DFT results

| Compound | Case | Method | Remark | Result |
|---|---|---|---|---|
| BSG (Si₃₀B₈O₇₂, B:Si = 4:15) | one H2O molecule, at one cell's lowest site, centred 2.04 Å from the nearest atom of the undisturbed glass, closest contact O to B 1.63 Å, at rest | r2SCAN+rVV10 | the glass is a bond-switching model | overall charge on the molecule by Bader partitioning 0.00 e; internuclear distance of the longest bond in the molecule 0.992 Å; largest shift in position of a host atom 0.37 Å; host strain energy 1.10 eV |
| amorphous-phase GeS₂ | one HCl molecule, at one cell's bottleneck, centred 2.34 Å from the nearest atom of the undisturbed glass, closest contact H to S 2.69 Å, at the transition state | r2SCAN+rVV10 | a learned potential made the glass; for the intact gas, which may also react with the glass; the top is approximate, as no saddle converged | overall charge on the molecule by Bader partitioning -0.01 e; length of the intramolecular bond (r_intra) 1.284 Å; largest shift in position of a host atom 1.21 Å; host strain energy 0.49 eV |
| amorphous SiOₓ with x = 1.5 (modelled as Si44O66) | one N2 molecule, at one cell's lowest site, centred 3.11 Å from the nearest atom of the undisturbed glass, closest contact N to O 3.08 Å, at rest | r2SCAN+rVV10 | the glass is a bond-switching model | overall charge on the molecule by Bader partitioning -0.01 e; length of the intramolecular bond (r_intra) 1.112 Å; largest shift in position of a host atom 0.05 Å; host strain energy 0.00 eV |
| amorphous-phase TiO₂ | one N2 molecule, at one cell's lowest site, centred 2.51 Å from the nearest atom of the undisturbed glass, closest contact N to O 2.66 Å, at rest | r2SCAN+rVV10 | a learned potential made the glass | overall charge on the molecule by Bader partitioning -0.05 e; length of the intramolecular bond (r_intra) 1.113 Å; largest shift in position of a host atom 0.23 Å; host strain energy 0.15 eV |
| silicon-rich amorphous SiN:H containing 13 at.% hydrogen (modeled as Si₅₂N₅₆H₁₆) | one H2 molecule, at one cell's lowest site, centred 2.18 Å from the nearest atom of the undisturbed glass, closest contact H to H 2.05 Å, at rest | r2SCAN+rVV10 | the glass is a bond-switching model | overall charge on the molecule by Bader partitioning -0.01 e; length of the intramolecular bond (r_intra) 0.748 Å; largest shift in position of a host atom 0.04 Å; host strain energy 0.00 eV |
| amorphous-phase GeSe | one H2O molecule, at one cell's lowest site, centred 2.92 Å from the nearest atom of the undisturbed glass, closest contact H to Se 2.56 Å, at rest | r2SCAN+rVV10 | a learned potential made the glass | overall charge on the molecule by Bader partitioning -0.05 e; internuclear distance of the longest bond in the molecule 0.976 Å; largest shift in position of a host atom 0.29 Å; host strain energy 0.10 eV |
| amorphous-phase SnO₂ | one H2 molecule, at one cell's bottleneck, in a ring of 4 Sn and 4 O atoms, centred 1.63 Å from the nearest atom of the undisturbed glass, closest contact H to O 1.95 Å, at the transition state | r2SCAN+rVV10 | a learned potential made the glass; for the intact gas, which may also react with the glass; a lower path may be missing | overall charge on the molecule by Bader partitioning -0.01 e; length of the intramolecular bond (r_intra) 0.743 Å; largest shift in position of a host atom 0.92 Å; host strain energy 1.03 eV |